Relaxed structures from a DFT study of interstitial O near the interface of amorphous Al2O3 on amorphous SiO2

They can include metastable forms and reference structures, such as a clean host or a free molecule. Learned potentials proposed many of the starting structures, and made any amorphous part.

A periodic cell (Al52O149Si35, charge -2), relaxed in r2SCAN:
236
Lattice="11 0 0 0 11 0 0 0 24.3453" pbc="T T T"
Al 2.308 8.785 0.109
Al 5.389 0.863 0.241
Al 2.509 2.678 0.15
O 0.941 1.889 0.335
O 3.006 5.986 0.298
Si 7.118 7.318 0.281
Si 8.895 5.097 0.455
O 4.15 8.694 0.481
O 2.3 10.448 0.544
O 4.112 2.011 0.58
Al 5.995 4.659 0.594
Al 0.776 0.187 0.857
Al 10.474 2.762 0.889
O 7.653 4.287 1.183
O 6.041 6.421 1.153
O 9.424 1.47 1.256
Al 9.829 7.744 1.264
O 8.039 8.223 1.316
O 1.777 7.971 1.618
O 9.586 5.997 1.656
O 5.291 0.049 1.844
O 2.565 3.436 1.762
Al 2.349 6.305 1.869
O 5.391 4.022 2.092
Al 4.415 9.536 2.091
Al 4.139 2.839 2.237
O 10.871 3.501 2.434
O 0.624 10.783 2.612
Al 8.486 1.223 2.653
O 10.463 8.461 2.676
O 5.716 8.414 2.775
O 1.203 5.466 2.906
Al 5.407 6.633 2.851
Al 7.422 9.022 2.928
Al 7.129 4.053 3.034
Al 1.268 9.09 2.965
O 7.567 10.752 2.974
O 7.048 2.219 3.073
Al 10.3 5.107 3.062
O 3.672 6.422 3.108
Al 1.496 3.604 3.161
O 3.106 9.617 3.272
Al 5.911 0.828 3.466
O 4.382 1.867 3.68
O 8.742 4.359 3.703
O 6.338 5.557 3.879
Al 0.241 0.782 4.007
O 9.576 1.387 4.037
O 1.48 2.003 4.081
O 8.274 8.203 4.184
O 2.857 3.935 4.273
Al 10.135 7.899 4.393
O 10.216 6.16 4.466
Al 3.055 5.625 4.645
O 0.91 8.491 4.608
O 5.434 10.479 4.568
Al 3.753 10.041 4.891
Al 3.105 2.25 5.005
Al 9.305 2.303 5.526
Al 9.146 5.027 5.466
O 0.133 10.85 5.524
O 2.936 0.456 5.582
O 10.571 3.511 5.658
O 4.443 5.422 5.669
Al 6.183 5.804 5.779
O 1.98 6.318 5.842
O 3.405 8.553 5.797
O 6.422 1.485 5.856
O 7.896 6.198 5.905
O 8.12 3.506 6.013
Al 7.813 7.992 6.003
Al 6.381 10.791 6.12
Al 1.676 8.131 6.162
O 9.8 8.318 6.199
O 7.849 9.839 6.167
O 5.992 7.54 6.33
Al 9.564 10.284 6.523
Al 1.522 0.197 6.593
O 3.394 2.917 6.705
O 9.37 1.106 6.796
Al 6.779 2.839 6.881
O 9.983 5.508 7.079
Al 4.565 8.254 7.106
O 5.283 9.914 7.097
Al 4.227 4.509 7.226
O 6.019 4.475 7.201
Al 10.753 3.967 7.348
O 1.663 9.671 7.378
Al 1.889 5.947 7.625
O 1.142 1.459 7.745
Al 10.133 7.187 7.663
O 0.92 7.408 7.719
O 1.412 4.27 7.784
O 3.593 6.118 8.063
O 8.432 7.751 8.308
O 9.794 10.23 8.28
Al 10.369 1.082 8.369
Al 2.403 2.848 8.351
O 6.586 2.475 8.557
O 10.03 2.894 8.56
O 3.902 8.832 8.697
O 7.068 10.804 8.815
Al 5.459 9.918 8.876
O 3.981 3.87 8.952
Al 2.286 9.469 9.023
Al 8.16 9.437 9.183
O 4.755 0.462 9.442
Al 6.163 4.05 9.37
O 7.983 4.614 9.389
O 10.235 6.498 9.386
Al 8.482 6.32 9.499
O 6.373 8.583 9.711
Al 6.44 1.215 9.857
Al 9.043 3.304 9.962
Al 3.774 5.496 9.971
O 5.656 5.629 10.028
O 2.283 10.933 9.998
O 1.729 2.758 10.065
O 1.752 5.658 10.069
O 10.717 0.806 10.202
O 8.332 1.634 10.345
O 1.759 8.308 10.318
Al 0.546 6.968 10.441
O 8.779 9.95 10.751
Al 1.422 1.214 10.917
O 6.002 2.882 10.853
O 4.04 7.062 10.921
Al 5.949 7.294 10.902
Al 3.965 0.035 10.966
Si 9.3 0.427 10.986
O 10.259 3.969 11.135
Al 1.483 4.199 11.127
O 8.002 6.88 11.092
Si 2.969 8.125 11.503
O 5.798 0.292 11.55
O 3.341 4.369 11.564
O 3.703 9.493 11.743
O 10.558 7.521 11.755
O 3.062 1.138 12.01
O 7.98 3.88 12.08
Si 9.119 7.144 12.317
Si 6.538 3.218 12.355
O 0.751 1.817 12.455
O 9.394 0.747 12.557
Si 9.498 4.25 12.589
O 1.016 5.011 12.635
O 6.022 7.867 12.576
O 2.16 7.477 12.737
Si 6.084 0.439 13.138
Si 3.874 4.25 13.107
O 5.504 4.242 13.085
O 9.326 5.739 13.14
O 6.789 1.907 13.279
Si 10.449 1.664 13.367
O 8.518 8.201 13.365
Si 1.792 6.104 13.53
Si 3.29 1.304 13.618
O 9.896 3.159 13.707
Si 6.956 8.557 13.665
O 6.883 10.191 13.746
O 3.369 2.899 13.867
O 4.686 0.564 13.951
O 3.234 5.465 13.982
O 2.248 0.572 14.61
O 10.657 0.877 14.759
O 0.833 6.516 14.755
O 6.625 8.003 15.166
Si 0.989 0.614 15.608
Si 0.133 6.582 16.185
O 9.945 5.494 16.414
O 10.497 8.053 16.472
O 0.851 10.261 16.474
O 1.134 1.838 16.634
Si 6.826 7.991 16.752
O 7.84 6.809 17.221
O 7.232 9.529 17.199
O 1.283 6.294 17.27
Si 10.87 9.341 17.371
O 8.223 1.314 17.503
O 5.458 7.478 17.453
Si 8.872 5.643 17.63
O 8.22 4.137 17.87
O 9.591 10.153 17.918
O 1.963 3.801 17.954
Si 8.079 10.711 17.962
Si 1.697 2.235 18.068
O 3.233 8.472 18.161
O 3.108 1.516 18.417
Si 1.929 5.337 18.379
Si 8.035 2.633 18.498
O 3.469 5.842 18.471
Si 4.274 7.262 18.491
O 0.651 8.86 18.702
O 9.665 6.253 18.924
O 6.543 2.372 19.125
O 0.669 1.739 19.24
Si 2.143 8.911 19.273
O 7.351 10.864 19.421
O 0.995 5.354 19.709
Si 3.282 0.754 19.837
O 9.049 2.515 19.775
O 2.48 10.369 19.819
O 4.836 0.476 20.006
Si 6.35 1.011 20.019
O 4.786 7.344 20.042
Si 10.546 5.865 20.244
O 2.298 7.853 20.481
Si 0.865 1.61 20.868
O 2.503 1.595 21.022
O 9.541 4.819 20.957
Si 9.513 3.245 21.163
Si 3.661 7.394 21.229
O 10.867 6.882 21.419
O 0.05 2.846 21.508
O 0.22 0.342 21.619
O 6.615 1.316 21.554
O 3.432 6.013 21.994
O 10.053 9.131 22.019
O 4.161 8.552 22.235
O 8.481 2.897 22.353
Si 10.979 7.936 22.629
Si 10.166 10.609 22.636
O 8.726 0.328 22.657
Si 7.669 1.542 22.748
O 1.504 8.296 23.018
O 2.589 3.807 23.221
Si 3.502 5.122 23.354
O 5.215 10.636 23.399
O 5.064 4.69 23.538
Si 5.023 9.081 23.459
O 6.421 8.258 23.555
O 8.006 6.159 23.903
O 10.319 7.458 24.016
O 6.846 1.702 24.12
O 10.662 10.414 24.147
O 9.973 4.105 24.226

A periodic cell (Al52O149Si35, charge -2), relaxed in r2SCAN:
236
Lattice="11 0 0 0 11 0 0 0 24.3453" pbc="T T T"
Al 2.306 8.704 0.111
Al 5.363 0.835 0.22
Al 2.494 2.682 0.16
O 2.96 5.964 0.304
Si 7.123 7.289 0.271
O 0.955 1.847 0.363
O 4.149 8.621 0.433
Si 8.892 5.054 0.464
O 4.091 1.993 0.567
Al 5.975 4.644 0.575
O 2.348 10.369 0.581
Al 0.822 0.131 0.846
Al 10.474 2.717 0.9
O 6.033 6.401 1.138
O 9.404 1.439 1.247
O 7.633 4.255 1.174
Al 9.838 7.672 1.284
O 8.053 8.186 1.306
O 1.785 7.919 1.635
O 9.566 5.937 1.687
O 5.252 0.019 1.82
O 2.559 3.43 1.786
Al 2.33 6.244 1.895
Al 4.353 9.513 2.038
O 5.377 3.994 2.073
Al 4.134 2.808 2.225
O 10.86 3.464 2.447
O 0.62 10.711 2.588
Al 8.479 1.205 2.654
O 5.689 8.405 2.741
O 10.476 8.4 2.688
Al 5.371 6.624 2.831
Al 7.403 9.003 2.895
O 7.546 10.734 2.931
Al 7.105 4.028 3.026
O 1.198 5.421 2.969
Al 1.273 9.03 2.985
O 7.033 2.19 3.076
Al 10.277 5.054 3.101
O 3.65 6.367 3.125
Al 1.477 3.551 3.198
O 3.109 9.573 3.289
Al 5.903 0.778 3.415
O 4.381 1.838 3.667
O 8.708 4.313 3.74
O 6.314 5.551 3.847
Al 0.242 0.703 3.981
O 9.596 1.357 4.022
O 1.494 1.91 4.036
O 8.271 8.214 4.158
O 2.808 3.872 4.351
Al 10.134 7.88 4.42
O 10.184 6.14 4.474
O 0.91 8.447 4.633
O 5.451 10.496 4.586
Al 2.976 5.589 4.677
Al 3.784 9.992 4.909
Al 3.097 2.163 4.981
Al 9.428 2.3 5.512
Al 9.113 5.052 5.495
O 0.128 10.786 5.505
O 2.931 0.406 5.58
O 10.708 3.506 5.607
O 4.385 5.397 5.677
Al 6.151 5.816 5.717
O 3.389 8.562 5.847
O 7.87 6.219 5.882
O 1.962 6.294 5.907
Al 7.771 8.003 5.937
O 6.478 1.492 5.961
O 8.315 3.484 6.134
Al 1.679 8.083 6.196
O 9.774 8.3 6.226
O 7.848 9.832 6.174
Al 6.387 10.799 6.151
O 5.967 7.556 6.284
Al 9.558 10.252 6.546
Al 1.51 0.109 6.571
O 9.413 1.09 6.778
O 3.423 2.79 6.765
Al 6.938 2.825 6.949
O 6.114 4.386 6.892
Al 4.381 4.298 7.088
O 9.961 5.531 7.101
O 5.297 9.891 7.111
Al 4.522 8.196 7.194
Al 10.783 4.023 7.291
O 1.656 9.654 7.452
O 1.097 1.406 7.681
O 1.472 4.282 7.693
Al 10.161 7.184 7.742
Al 1.995 6 7.772
O 0.92 7.409 7.755
O 3.729 6.616 7.927
Al 2.222 2.738 8.171
O 9.794 10.263 8.313
Al 10.349 1.079 8.367
O 10.081 2.926 8.526
O 8.569 7.779 8.495
O 6.631 2.63 8.657
O 3.939 8.999 8.817
O 7.105 10.916 8.807
O 4.322 4.269 8.884
Al 5.482 10.031 8.873
Al 2.286 9.505 9.107
Al 8.183 9.517 9.252
O 4.796 0.604 9.444
O 7.988 4.686 9.445
Al 6.162 4.186 9.533
O 10.37 6.376 9.523
Al 4.054 5.99 9.603
Al 8.584 6.349 9.638
O 2.131 5.732 9.701
O 6.445 8.746 9.755
Al 6.485 1.303 9.901
O 1.823 2.825 9.934
Al 9.034 3.335 9.88
O 2.273 0.012 10.023
O 5.856 5.928 9.96
O 10.724 0.915 10.218
O 8.324 1.727 10.408
O 1.837 8.297 10.433
Al 0.602 6.941 10.663
O 8.775 10.09 10.818
Al 3.99 0.151 10.944
Al 1.441 1.338 10.927
Al 1.901 4.373 10.851
O 6.028 3.084 11.007
O 4.143 7.162 10.993
Al 6.109 7.468 10.965
Si 9.328 0.55 11.059
O 9.936 3.98 11.223
O 8.058 7.026 11.176
O 5.837 0.41 11.565
Si 3.083 8.241 11.585
O 10.564 7.852 11.748
O 3.323 4.125 11.763
O 3.789 9.627 11.754
O 3.078 1.232 12.006
O 1.127 5.647 11.988
O 0.783 2.017 12.438
Si 9.197 7.338 12.369
O 9.478 0.887 12.624
Si 6.415 3.339 12.576
O 7.697 4.28 12.584
O 6.072 8.001 12.634
Si 9.3 4.382 12.659
O 2.38 7.706 12.949
O 9.509 5.908 13.093
Si 6.096 0.511 13.165
Si 3.662 4.092 13.323
Si 10.509 1.88 13.395
O 6.802 1.964 13.353
O 5.274 4.133 13.42
Si 1.734 6.296 13.408
O 8.565 8.322 13.467
Si 3.231 1.222 13.633
O 9.893 3.342 13.747
Si 6.998 8.659 13.742
O 6.905 10.287 13.814
O 4.678 0.589 13.951
O 2.889 5.34 14.022
O 3.147 2.765 14.118
O 2.182 0.292 14.434
O 0.634 6.522 14.565
O 10.772 1.194 14.837
O 6.642 8.038 15.206
Si 1.033 0.505 15.543
Si 0.032 6.513 16.056
O 0.634 10.116 16.241
O 9.893 5.392 16.37
O 10.352 7.937 16.441
O 1.581 1.446 16.712
Si 6.81 7.923 16.788
O 1.256 6.247 17.071
O 7.824 6.732 17.23
Si 10.78 9.244 17.284
O 7.167 9.449 17.306
O 5.439 7.34 17.421
O 8.19 1.231 17.535
Si 8.853 5.558 17.618
O 1.707 3.751 17.742
O 8.201 4.055 17.882
O 9.55 10.062 17.925
Si 8.049 10.634 18.016
Si 1.792 2.195 18.089
O 3.2 8.321 18.059
Si 1.856 5.277 18.199
O 3.421 5.692 18.307
Si 4.223 7.109 18.412
Si 8.02 2.557 18.521
O 0.654 8.807 18.572
O 3.259 1.849 18.689
O 9.652 6.162 18.913
Si 2.148 8.905 19.132
O 0.732 1.681 19.229
O 6.534 2.3 19.165
O 2.514 10.431 19.428
O 7.371 10.807 19.496
O 1.028 5.377 19.596
O 9.056 2.441 19.784
Si 3.32 0.747 19.874
O 4.689 7.181 19.976
O 4.849 0.369 20.081
Si 6.352 0.946 20.073
Si 10.582 5.809 20.209
O 2.292 7.99 20.455
Si 0.841 1.446 20.853
O 9.65 4.721 20.957
O 2.455 1.336 21.143
Si 9.547 3.152 21.172
Si 3.609 7.384 21.184
O 10.907 6.824 21.395
O 0.104 0.159 21.474
O 0.058 2.679 21.54
O 6.608 1.291 21.598
O 3.325 6.032 21.994
O 9.96 8.999 22.1
O 4.225 8.513 22.159
O 8.505 2.839 22.366
Si 10.979 7.846 22.642
Si 10.126 10.511 22.619
O 8.7 0.258 22.698
Si 7.675 1.499 22.782
O 1.5 8.265 23.004
O 2.564 3.796 23.218
Si 3.457 5.126 23.343
Si 5.03 9.037 23.423
O 5.196 10.598 23.389
O 5.029 4.715 23.522
O 6.441 8.238 23.544
O 8.018 6.126 23.905
O 6.833 1.674 24.142
O 10.383 7.341 24.053
O 10.724 10.395 24.099
O 9.974 4.063 24.239

A periodic cell (Al52O149Si35, charge -2), relaxed in r2SCAN:
236
Lattice="11 0 0 0 11 0 0 0 24.3453" pbc="T T T"
Al 2.376 8.526 0.039
Al 5.375 1.034 0.149
Al 2.506 2.939 0.132
O 2.881 6.382 0.191
O 1.035 1.997 0.339
Si 7.16 7.468 0.271
O 4.188 8.762 0.331
Si 8.907 5.196 0.405
O 4.073 2.173 0.492
O 2.402 10.384 0.537
Al 6 4.857 0.582
Al 0.878 0.265 0.767
Al 10.517 2.857 0.851
O 7.655 4.387 1.109
O 9.432 1.586 1.175
O 6.09 6.579 1.168
Al 9.89 7.798 1.268
O 8.137 8.358 1.257
O 9.561 6.075 1.633
Al 3.844 10.086 1.589
O 5.178 0.23 1.743
O 2.647 3.72 1.74
O 1.891 8.096 1.689
Al 2.397 6.41 1.925
O 5.438 4.114 2.041
Al 4.172 2.965 2.185
O 10.934 3.598 2.388
O 0.609 10.918 2.502
Al 8.512 1.329 2.588
O 10.572 8.544 2.638
O 7.523 10.883 2.819
O 1.195 5.597 2.896
Al 5.449 6.837 2.918
O 5.842 8.513 2.879
Al 7.451 9.142 2.863
Al 1.275 9.246 2.949
Al 7.134 4.133 2.996
Al 10.316 5.19 2.997
O 7.074 2.31 3.076
O 3.707 6.5 3.15
O 3.036 10.003 3.12
Al 1.547 3.765 3.175
Al 5.946 0.886 3.333
O 4.425 2.004 3.63
O 8.758 4.434 3.658
Al 0.314 0.952 3.919
O 1.653 2.086 3.877
O 6.336 5.606 3.883
O 9.608 1.465 3.961
O 8.444 8.439 4.099
O 10.17 6.298 4.325
O 2.858 4.146 4.365
Al 10.271 8.027 4.404
O 1.005 8.656 4.608
Al 3.816 10.347 4.654
O 5.518 10.792 4.693
Al 3.039 5.843 4.772
Al 3.161 2.4 4.984
O 0.183 0.007 5.443
Al 9.156 5.178 5.373
O 3.562 8.798 5.371
Al 9.438 2.395 5.473
O 10.888 3.367 5.473
O 2.963 0.607 5.559
Al 6.242 5.907 5.705
Al 7.913 8.182 5.793
O 4.389 5.968 5.896
O 6.139 7.731 5.903
O 8.345 3.639 6.031
O 7.99 6.351 6.002
O 1.915 6.591 5.964
Al 1.978 8.403 6.125
O 9.839 8.36 6.214
O 7.9 9.977 6.237
Al 6.355 10.879 6.339
O 6.587 1.558 6.42
Al 9.639 10.45 6.492
Al 1.548 0.296 6.563
Al 4.602 8.154 6.63
O 3.482 3.015 6.652
O 10.316 5.528 6.703
O 9.45 1.257 6.787
O 6.018 4.457 6.808
Al 7.067 3.051 7.103
Al 0.071 4.029 7.087
Al 4.33 4.515 7.31
O 5.398 9.676 7.305
O 1.639 9.76 7.348
O 1.217 1.597 7.678
O 1.632 4.422 7.718
Al 9.939 6.933 7.662
O 3.127 8.006 7.698
Al 2.108 6.206 7.762
O 10.024 10.514 8.233
Al 2.476 2.899 8.294
Al 10.483 1.357 8.365
O 10.173 3.163 8.401
O 3.712 5.798 8.405
O 0.577 7 8.45
O 8.794 8.093 8.547
O 8.879 5.668 8.741
O 7.348 3.36 8.854
Al 2.592 9.329 8.942
O 4.079 3.573 9.007
Al 5.814 9.245 8.984
O 5.593 1.454 9.201
Al 8.926 4.009 9.338
Al 8.884 9.685 9.268
Al 7.827 6.874 9.36
O 6.206 7.557 9.415
O 7.189 10.218 9.416
O 4.277 9.535 9.672
Al 5.699 3.181 9.76
O 2.3 10.839 9.949
O 1.838 2.728 9.969
O 10.787 1.039 10.19
Al 3.767 5.196 10.152
Al 0.794 6.859 10.227
O 1.822 5.411 10.291
O 2.01 8.171 10.322
Al 6.641 0.767 10.363
O 5.598 5.02 10.425
Al 1.536 1.206 10.801
O 8.275 1.202 10.816
O 9.486 9.85 10.868
O 9.455 4.038 10.988
O 7.829 6.652 11.091
O 4.064 6.793 11.132
O 10.372 7.207 11.116
Al 3.834 10.558 11.071
Si 9.61 0.408 11.194
Al 5.893 6.663 11.17
Al 1.545 3.907 11.332
O 5.974 2.527 11.377
Si 2.982 7.894 11.672
O 5.627 10.938 11.661
O 3.311 4.035 11.823
O 3.001 0.87 12.025
Si 9.114 7.024 12.084
O 0.904 2.294 12.221
O 3.528 9.261 12.218
Si 9.075 4.27 12.531
O 10.07 0.624 12.73
O 0.829 4.822 12.661
O 1.995 7.189 12.734
O 6.051 7.535 12.716
O 7.503 4.099 12.818
Si 6.379 2.984 12.851
O 9.348 5.768 13.058
O 8.597 8.203 13.066
Si 5.986 0.17 13.266
Si 10.744 1.976 13.328
Si 3.616 3.888 13.423
O 6.803 1.553 13.538
O 9.742 3.191 13.508
Si 3.16 0.959 13.645
Si 1.58 5.871 13.581
O 5.197 3.746 13.67
Si 7.076 8.314 13.66
O 6.796 9.912 13.814
O 4.592 0.358 14.058
O 2.991 2.516 14.06
O 2.936 5.155 14.192
O 2.088 0.066 14.466
O 0.621 6.422 14.755
O 0.128 1.667 14.868
O 7.043 7.758 15.198
Si 1.059 0.587 15.59
Si 10.958 6.531 16.188
O 0.236 10.368 16.225
O 9.789 5.436 16.461
O 10.307 7.992 16.473
O 1.849 1.306 16.792
Si 6.852 7.866 16.781
O 5.379 7.324 17.203
O 1.129 6.303 17.274
Si 10.662 9.329 17.302
O 7.08 9.444 17.254
O 7.771 6.755 17.534
O 8.163 1.201 17.6
O 1.705 3.758 17.664
Si 8.821 5.557 17.758
O 3.18 8.335 17.909
O 8.177 4.049 17.975
Si 1.87 2.223 18.09
O 9.416 9.965 18.093
Si 7.945 10.598 18.053
Si 1.85 5.257 18.24
O 3.41 5.708 18.272
Si 4.211 7.133 18.268
O 0.686 8.969 18.492
Si 8.009 2.54 18.577
O 3.298 2.019 18.838
O 9.72 6.121 19
Si 2.195 9.002 18.994
O 0.747 1.716 19.176
O 6.517 2.302 19.207
O 2.625 10.52 19.233
O 7.247 10.771 19.521
O 1.092 5.257 19.688
O 9.055 2.443 19.838
O 4.729 7.29 19.817
Si 3.321 0.798 19.904
Si 6.328 0.969 20.134
O 4.823 0.431 20.233
Si 10.659 5.771 20.278
O 2.358 8.137 20.353
Si 0.793 1.419 20.786
O 9.704 4.728 21.056
Si 3.698 7.55 21.055
O 2.375 1.23 21.17
Si 9.591 3.155 21.209
O 10.941 0.152 21.284
O 0.001 6.841 21.41
O 0.102 2.663 21.541
O 6.659 1.365 21.631
O 3.392 6.229 21.914
O 4.362 8.662 22.022
O 9.939 8.995 22.119
O 8.6 2.832 22.434
Si 10.106 10.533 22.548
Si 0.038 7.904 22.62
O 8.66 0.219 22.74
Si 7.725 1.527 22.818
O 1.549 8.411 22.893
O 2.511 4.099 23.232
Si 3.437 5.406 23.309
Si 5.079 9.193 23.343
O 5.157 10.767 23.357
O 6.494 8.419 23.529
O 4.975 4.957 23.584
O 8.039 6.298 23.871
O 10.847 10.549 23.962
O 10.544 7.428 24.081
O 6.886 1.78 24.163
O 10.012 4.215 24.2

A periodic cell (Al52O149Si35), relaxed in r2SCAN:
236
Lattice="11 0 0 0 11 0 0 0 24.3453" pbc="T T T"
Al 2.397 8.421 0.032
Al 5.359 0.993 0.12
Al 2.502 2.898 0.129
O 2.879 6.343 0.192
Si 7.135 7.414 0.239
O 1.046 1.943 0.35
Si 8.901 5.149 0.407
O 4.204 8.701 0.351
O 4.082 2.154 0.491
Al 5.997 4.816 0.58
O 2.401 10.301 0.589
Al 0.889 0.208 0.751
Al 10.521 2.801 0.838
O 7.648 4.344 1.127
O 9.445 1.528 1.173
O 6.074 6.545 1.174
Al 9.861 7.758 1.224
O 8.101 8.311 1.234
O 9.546 6.037 1.642
Al 3.848 10.002 1.613
O 5.148 0.187 1.729
O 1.884 8.014 1.686
O 2.634 3.671 1.761
Al 2.387 6.33 1.925
O 5.436 4.099 2.069
Al 4.173 2.936 2.168
O 10.921 3.529 2.395
O 0.639 10.863 2.501
Al 8.516 1.264 2.567
O 10.532 8.524 2.595
Al 7.429 9.086 2.823
O 7.503 10.831 2.777
O 1.19 5.533 2.92
Al 5.437 6.784 2.914
O 5.81 8.473 2.95
Al 1.27 9.188 2.878
Al 7.128 4.111 2.994
Al 10.318 5.134 2.983
O 7.09 2.267 3.112
Al 5.935 0.857 3.245
Al 1.519 3.684 3.188
O 3.689 6.446 3.174
O 3.088 9.88 3.189
O 4.411 1.978 3.621
O 8.754 4.385 3.663
Al 0.324 0.858 3.924
O 1.633 2.011 3.942
O 6.359 5.611 3.921
O 9.604 1.347 3.97
O 8.406 8.355 4.066
O 10.191 6.239 4.333
Al 10.219 7.965 4.324
O 2.773 4.077 4.417
O 1.006 8.505 4.497
Al 3.884 10.293 4.698
O 5.58 10.858 4.698
Al 3.032 5.763 4.772
Al 3.164 2.35 4.994
Al 9.15 5.149 5.343
Al 9.376 2.368 5.408
O 10.781 3.408 5.388
O 0.298 10.836 5.423
O 3.023 0.546 5.611
O 3.57 8.809 5.628
O 4.409 5.72 5.812
Al 6.229 5.948 5.757
Al 7.904 8.189 5.778
O 8.278 3.629 6.014
O 8.015 6.375 5.985
Al 1.877 8.326 5.973
O 1.992 6.583 6.125
O 6.113 7.734 6.147
O 8 9.993 6.082
O 9.869 8.331 6.177
Al 6.526 10.985 6.236
Al 9.732 10.373 6.429
Al 1.614 0.151 6.58
O 9.65 1.204 6.686
O 5.829 1.889 6.743
O 3.514 3.002 6.684
O 10.275 5.471 6.757
O 7.338 1.411 6.854
Al 4.735 8.508 6.905
Al 10.966 3.922 7.035
O 6.101 4.685 7.088
Al 7.04 3.202 7.177
Al 4.332 4.588 7.279
O 5.612 9.983 7.276
O 1.687 9.514 7.353
Al 9.805 6.908 7.625
O 1.289 1.453 7.703
O 1.532 4.232 7.692
Al 1.823 5.948 7.844
O 10.104 10.462 8.19
Al 10.527 1.292 8.332
Al 2.522 2.817 8.261
O 3.527 5.899 8.339
O 10.098 3.085 8.364
O 0.454 6.977 8.46
O 8.736 8.109 8.512
O 3.988 8.755 8.531
O 8.7 5.683 8.764
O 7.327 3.303 8.974
O 4.223 3.636 8.988
Al 2.418 9.388 9.02
Al 5.693 9.601 9.021
Al 8.917 9.697 9.234
Al 8.961 4.03 9.348
Al 7.719 6.984 9.409
O 7.305 10.37 9.355
O 6.196 7.905 9.626
O 5.04 0.119 9.724
O 1.91 2.727 9.944
Al 5.803 3.651 9.852
O 2.416 10.861 9.978
Al 3.697 5.342 10.137
O 10.828 1.026 10.177
O 1.741 5.455 10.17
Al 0.67 6.884 10.239
O 1.883 8.216 10.312
O 5.595 5.29 10.415
Al 6.656 0.645 10.524
Al 1.57 1.239 10.825
O 9.513 9.865 10.841
O 8.283 1.23 10.921
O 9.773 4.14 10.892
O 5.891 2.405 11.121
O 7.764 6.745 11.145
O 3.986 6.872 11.135
Al 4.013 10.832 11.121
Si 9.64 0.414 11.204
Al 5.843 6.968 11.237
O 10.305 7.251 11.177
Al 1.495 3.957 11.277
Si 2.914 7.988 11.631
O 3.302 4.152 11.69
O 3.674 9.328 11.892
O 5.799 10.918 11.953
O 3.074 0.987 12.077
Si 9.044 7.075 12.146
O 0.926 2.366 12.201
O 7.577 3.984 12.232
Si 9.161 4.287 12.388
Si 6.419 2.968 12.61
O 0.883 4.956 12.604
O 10.17 0.62 12.719
O 1.973 7.382 12.775
O 6.008 7.772 12.798
O 9.249 5.75 13.047
O 8.581 8.255 13.145
Si 10.767 2.007 13.32
O 5.295 3.877 13.341
Si 3.687 4.032 13.286
O 9.711 3.194 13.413
Si 6.085 0.249 13.512
O 6.847 1.697 13.521
Si 1.62 5.987 13.568
Si 3.229 1.111 13.712
Si 7.085 8.418 13.802
O 3.099 2.695 14.017
O 3.053 5.317 14.048
O 6.893 10.022 14.132
O 4.644 0.505 14.197
O 2.119 0.212 14.452
O 0.66 6.415 14.772
O 0.144 1.749 14.862
O 7.053 7.725 15.263
Si 1.05 0.638 15.596
O 0.225 10.382 16.139
Si 10.97 6.529 16.207
O 9.79 5.44 16.449
O 10.326 8 16.439
O 1.828 1.308 16.819
Si 6.865 7.843 16.856
O 5.394 7.286 17.236
O 1.131 6.293 17.296
Si 10.677 9.349 17.255
O 7.08 9.422 17.31
O 8.149 1.192 17.608
O 7.795 6.736 17.583
O 1.708 3.747 17.664
Si 8.84 5.526 17.768
O 3.202 8.326 17.913
O 8.194 4.021 17.97
Si 1.869 2.222 18.127
O 9.437 9.982 18.053
Si 7.956 10.592 18.078
Si 1.858 5.24 18.256
O 3.416 5.689 18.274
Si 4.214 7.112 18.289
O 0.714 9.001 18.428
Si 8.01 2.524 18.597
O 3.301 2.006 18.857
O 9.757 6.066 19
Si 2.203 8.996 18.984
O 0.748 1.718 19.21
O 6.523 2.292 19.238
O 2.632 10.508 19.256
O 7.284 10.769 19.556
O 1.119 5.217 19.709
O 4.716 7.268 19.841
Si 3.333 0.784 19.923
O 9.056 2.423 19.859
O 4.835 0.406 20.237
Si 6.338 0.954 20.158
Si 10.68 5.727 20.287
O 2.328 8.107 20.336
Si 0.801 1.39 20.815
O 9.729 4.696 21.083
Si 3.658 7.518 21.054
O 2.387 1.218 21.193
Si 9.586 3.125 21.236
O 10.974 0.097 21.294
O 0.009 6.821 21.394
O 0.081 2.602 21.597
O 6.64 1.34 21.668
O 3.365 6.19 21.913
O 4.296 8.624 22.045
O 9.921 8.959 22.13
O 8.575 2.828 22.457
Si 10.111 10.498 22.546
Si 0.026 7.866 22.61
O 8.681 0.214 22.74
Si 7.725 1.505 22.835
O 1.534 8.37 22.908
O 2.489 4.065 23.244
Si 3.425 5.364 23.297
Si 5.061 9.144 23.336
O 5.136 10.716 23.354
O 6.474 8.359 23.494
O 4.959 4.912 23.596
O 8.013 6.231 23.871
O 10.841 10.493 23.972
O 10.519 7.352 24.058
O 6.89 1.723 24.197
O 10.015 4.173 24.219
